First-principles data

PET-OMat-S (machine-learned potential) predicts that NbPtNi4 (F-43m) has a lowest optical phonon at the zone centre (negative if imaginary) of 110.2 cm⁻¹.
MACE-MPA-0 (machine-learned potential) predicts that VRhCo4 (F-43m) has a lowest optical phonon at the zone centre (negative if imaginary) of 77.61 cm⁻¹.
DFT-HSE06 gives TaRu3Ga2 (P4/mmm) a lowest optical phonon at the zone centre (negative if imaginary) of 85.19 cm⁻¹.
MACE-MPA-0 (machine-learned potential) gives BaRh2GeAs (I4mm) (+1.5% biaxial strain in the (001) plane) a lowest optical phonon at the zone centre (negative if imaginary) of 64.48 cm⁻¹.